Sn₄B₂TeSe [P-6m2]
functional: DFT-r2SCAN
crystallographic density Dx: 7.025 g/cm^3
mean nearest-neighbor separation: 2.637 Å
cell parameter a: 3.749 Å
unit-cell parameter c: 13.65 Å
⟨d⟩ from the B site to its 6 NNs: 2.502 Å

L12 SnPd₃ [Pm-3m]
functional: PET-OMat-S (machine-learned potential)
bulk modulus: 146 GPa